Simulation summary

VPd4Cu3 in Pmma by DFT-PBEsol → lattice constant a 8.631 Å, lattice constant b 5.471 Å, lattice constant c 4.458 Å
BaAuGe, (11-20)-oriented film, ca. 9 Å thick, in the ordered crystal's own setting, outermost Ba sites occupied by La by DFT (r2SCAN) → density of states within about 0.2 eV of the Fermi level 0.675 states/eV per atom
In4NP3 in Pmm2 by LC-ωPBE+SOC → calculated widest gap near the Fermi level 4.749 eV, calculated gap between filled and empty levels 4.749 eV
ScTiN in Pnma, (100) facet, d_slab = 8.0 Å by r2SCAN+D3(BJ) → calculated band gap 0.00 eV
RuIr5 in Cmmm, (100) surface, 3.8 Å film by DFT (r2SCAN) → surface energy 3.22 J/m2
Zr5TaRu8Ga2 in P2/m by DFT (r2SCAN) → mean distance from Ga to its 14 nearest neighbours 2.926 Å
BaAu2GaSi in P4/nmm, (100) facet, d_slab = 4.5 Å by DFT-PBEsol (remark: doubtful) → work function 3.00 eV
Hf4Ta2Al3C3 in C2/c, neutral Hf vacancy (site 1 of 2), 24-atom cell by DFT (r2SCAN) → density of states within about 0.4 eV of the Fermi level 0.387 states/eV per atom